Calculated properties

Sn-Hg-Bi compound Sn₂HgBi₂ in I4/mmm by r²SCAN -> enthalpy of formation 0.15 eV atom⁻¹
MgK2SiTeSe3 in Cm by HSE (remark: doubtful: it includes the strain energy of another functional's geometry) -> enthalpy of formation -1.05 eV atom⁻¹
iron copper fluoride FeCu₃F₇ in Cmmm by GGA-PBEsol -> enthalpy of formation -1.44 eV atom⁻¹
magnesium rhodium silicide MgRhSi₂ in P2₁/m by GGA-PBEsol -> enthalpy of formation -0.52 eV atom⁻¹
cubic YOH in F-43m by MACE-MPA-0 (machine-learned potential) -> enthalpy of formation -2.41 eV atom⁻¹
magnesium lithium aluminum selenide Mg₂LiAlSe₄ in I-42m by HSE -> enthalpy of formation -1.33 eV atom⁻¹
In₆N₃P₂As in Pmm2 by vdW-DF-C09 (remark: doubtful: it includes the strain energy of another functional's geometry) -> enthalpy of formation 0.08 eV atom⁻¹
HfPd2Cu in P4/mmm by RPA@r2SCAN -> enthalpy of formation -0.61 eV atom⁻¹
scandium titanium nitride Sc₂TiN₃ in Cmmm by HSE (remark: doubtful: it includes the strain energy of another functional's geometry) -> enthalpy of formation -1.98 eV atom⁻¹
CuCo3Au3In3 in P3m1 by r²SCAN (remark: doubtful: it includes the strain energy of another functional's geometry) -> enthalpy of formation 0.09 eV atom⁻¹
BaCaMg4As4 in Cmmm by HSE -> enthalpy of formation -0.97 eV atom⁻¹
lead magnesium molybdenum oxide Pb₂MgMoO₆ in C2/m by r²SCAN (remark: doubtful: it includes the strain energy of another functional's geometry) -> enthalpy of formation -2.03 eV atom⁻¹
silver zinc indium telluride AgZnInTe₃ in Cm by r²SCAN -> enthalpy of formation -0.43 eV atom⁻¹
Pd3Ni3Ag2AuIn6 in R3 by GGA-PBEsol -> enthalpy of formation -0.24 eV atom⁻¹
AgHg2InSe4 in Ama2 by PET-MAD-S 1.6 (machine-learned potential) -> enthalpy of formation -0.38 eV atom⁻¹
Pt4AuCu5 in P4/mmm by GGA-PBEsol -> enthalpy of formation -0.12 eV atom⁻¹
Ba₂AgSbO₆ in I4/m by r²SCAN -> enthalpy of formation -1.90 eV atom⁻¹
CsIBr6 in R-3 by MS1 -> enthalpy of formation -0.56 eV atom⁻¹
Ru-Pt-Ni compound Ru₄PtNi in Cm, ordered, space group Cm, 50% unlike pairs by optPBE-vdW (remark: doubtful: it includes the strain energy of another functional's geometry) -> enthalpy of formation 0.09 eV atom⁻¹
lithium iron selenide LiFeSe₂ in R-3m by GGA-PBEsol -> enthalpy of formation -0.55 eV atom⁻¹
C₁₆H₁₂O₂ in P2₁ by DFT-LDA (remark: doubtful: it includes the strain energy of another functional's geometry) -> enthalpy of formation -0.13 eV atom⁻¹
Al2In2NPAs2 in Aem2 by PET-OMAD-S (machine-learned potential) -> enthalpy of formation -0.29 eV atom⁻¹
sodium beryllium arsenide NaBeAs in P4/nmm by r²SCAN -> enthalpy of formation -0.52 eV atom⁻¹
Sc-Au-Sn compound ScAuSn in P6₃/mmc by r²SCAN -> enthalpy of formation -0.62 eV atom⁻¹